First-principles data

crystal & space group & case & functional & remark & result & lab value \\
\hline
magnesium fluoride & Pbcn, #60 & - & CHGNet 0.3.0 (machine-learned potential) & - & bulk modulus 84 GPa & bulk modulus 69 GPa (α-PbO2 type) \\
FeSe & - & sheet, +0.5% biaxial strain in its plane & DFT-PBEsol & doubtful & lowest optical phonon at the zone centre (negative if imaginary) 147.8 cm⁻¹ & - \\
AuPbO2 & P63/mmc, #194 & -1.6% uniaxial strain along [0001] & DFT-PBEsol & - & density of states within about 0.2 eV of the Fermi level 0.356 states/eV per atom; energy relative to the unstrained cell 1.682 meV/atom; uniaxial stress, positive in tension -1.811 GPa & - \\
ZrO2 & P42/nmc & - & PBE+SOC & - & mean electron effective mass 0.78 m_e & - \\